{"compound": "FePS3", "space_group": "C2/m", "system": "+1.2% isotropic strain within the (001) plane", "method": "rev-vdW-DF2", "remark": "not the ground state; doubtful: the gap is so narrow that the bands may be crossed or inverted", "calculated minimum direct energy gap [eV]": 0.204}
{"compound": "SrLaGaO4", "space_group": "I4mm", "method": "WC", "average electron effective mass [mₑ]": 0.71}
{"compound": "ReSTe", "space_group": "P63mc", "method": "PBE+D3(BJ)", "volumetric mass density [g cm⁻³]": 9.728, "mean nearest-neighbour (NN) spacing [Å]": 2.496, "cell length a [Å]": 3.228, "cell length c [Å]": 13.08, "average distance from the Re site to its 6 nearest neighbors [Å]": 2.567}
{"compound": "beta-Si3N4", "space_group": "P63/m", "system": "P63/m starting geometry", "method": "HSE06 hybrid DFT", "calculated minimum direct energy gap [eV]": 5.928, "experimental value": "Si3N4 (c (cubic), Fd-3m): band gap 4.8 eV"}
{"compound": "Sn3S5Se", "space_group": "P3m1", "system": "+1% axial strain in the [11-20] direction", "method": "PBE+D3(BJ)", "cell length a [Å]": 3.699, "cell length c [Å]": 17.45, "volumetric mass density [g cm⁻³]": 4.754, "mean nearest-neighbour (NN) spacing [Å]": 2.596, "min. Se–1NN distance [Å]": 2.684, "largest Se–ligand distance in the first coordination shell [Å]": 2.694}
{"compound": "Si3As4", "space_group": "P-43m", "method": "DFT-LDA", "harmonic average of the effective mass of holes over crystal directions [mₑ]": 0.319, "Voigt–Reuss–Hill shear modulus [GPa]": 40.11, "Hill-averaged Young's modulus [GPa]": 99.58, "C11 [GPa]": 103.8, "C12 [GPa]": 44.43}
{"compound": "KLaZr2O6", "space_group": "Fm-3m", "method": "GGA-PBEsol", "remark": "without LO-TO splitting", "highest phonon wavenumber at q = 0 (without LO–TO splitting) [cm-1]": 858}
{"compound": "RbLaAl2Ge2", "space_group": "Pmm2", "method": "PET-MAD-S 1.6 (machine-learned potential)", "B0 [GPa]": 53}